First-principles data

We ran HSE06 on CuRbSbCl6 [P1, #1] and found that its max. abs. magnetic moment per Cu atom (within atomic spheres) is 0.65 μB. We ran HSE06 on the potassium lithium vanadium fluoride KLiVF6 [C2, #5] and found that its max. abs. magnetic moment per V atom (within atomic spheres) is 0.79 μB. When RuTlOCl4 [C2/m, #12] is calculated with HSE06, the max. abs. magnetic moment per Ru atom (within atomic spheres) is 0.91 μB. When Ni6P7O24 [P21/m, #11] is calculated with HSE06, the max. abs. magnetic moment per Ni atom (within atomic spheres) is 1.82 μB and the max. abs. magnetic moment per O atom (within atomic spheres) is 0.16 μB. We ran HSE06 on Sr4Ca4Mn5Fe3O24 [P1] and found that its max. abs. magnetic moment per Fe atom (within atomic spheres) is 3.54 μB and its max. abs. magnetic moment per Mn atom (within atomic spheres) is 2.74 μB. We ran HSE06 on Rb3Li2ScF9 [P-3m1] and found that its max. abs. magnetic moment per F atom (within atomic spheres) is 0.34 μB. We ran HSE06 on the calcium vanadium oxide Ca3V10O25 [P1, #1] and found that its max. abs. magnetic moment per V atom (within atomic spheres) is 0.71 μB. We ran HSE06 on the lithium ytterbium tin oxide Li2YbSnO4 [Imm2, #44] and found that its max. abs. magnetic moment per Yb atom (within atomic spheres) is 0.55 μB. We ran HSE06 on the potassium protactinium vanadium oxide KPaVO5 [C2/c, #15] and found that its max. abs. magnetic moment per V atom (within atomic spheres) is 0.72 μB. We ran HSE06 on K2RhS2 [Immm] and found that its max. abs. magnetic moment per Rh atom (within atomic spheres) is 0.63 μB. We ran HSE06 on the potassium protactinium uranium oxide K4PaU3O12 [Im-3m, #229] and found that its max. abs. magnetic moment per U atom (within atomic spheres) is 0.90 μB. When the scandium niobium oxide Sc6NbO12 [R-3, #148] is calculated with HSE06, the max. abs. magnetic moment per O atom (within atomic spheres) is 0.11 μB.